Compound, Symmetry, Theory, Lightness (L*), a* coordinate in CIELAB color space, CIELAB yellow-blue coordinate b*, C* (CIELAB color)
Ca2Rh3CuAs4, P-4m2, r2SCAN, 74, 3, 14, 14
Zr2Nb3W, R-3m, r2SCAN, 83, -1, -1, 1
CrMn2Pt, P4/mmm, r2SCAN, 81, 0.00, 3, 3
SrCuAgSi2, I-4m2, r2SCAN, 68, 2, -1, 2
CaHfBi2, R3m, r2SCAN+rVV10, 68, -1, -3, 3
SrIrIn5, P4/mmm, r2SCAN, 83, 0.00, 2, 2
Zr4C3, C2/m, r2SCAN, 70, 1, 2, 3
SrAlP, Pnma, r2SCAN, 67, 1, -1, 2
La2Ir3ZnP4, P-4m2, r2SCAN, 69, -1, 2, 2
La4Rh3Au, Pmm2, r2SCAN, 79, -1, 2, 2
Ba2Mg3In, R-3m, r2SCAN, 80, 1, 8, 8
TaNbMnFe, F-43m, r2SCAN, 82, -2, 1, 2
ScZr2Co2, P4/mbm, r2SCAN, 79, 0.00, -1, 1
NiCu3, Imm2, r2SCAN, 84, 0.00, 4, 4
Ti2SbS6, C2/m, r2SCAN+rVV10, 61, 3, 5, 6
YbRh2Ge2, I4/mmm, r2SCAN, 76, 2, 7, 8
ScZr2ZnN, P4/mmm, r2SCAN, 76, 0.00, -6, 6
TiPt6Al, P4/mmm, r2SCAN, 83, -1, -4, 4
Pt4BiP, C2/m, r2SCAN, 78, 0.00, 2, 2
SrAgGa3, I4mm, r2SCAN, 81, 3, 7, 7
Rh7Sb, Fm-3m, r2SCAN, 89, -1, 6, 6
MgZr4SnC2, P-6m2, r2SCAN, 73, 1, 5, 5
Ni2IrSi, Fmmm, r2SCAN, 80, -1, 1, 2
Y2Ir2Ge, C2/c, r2SCAN, 72, 2, 2, 3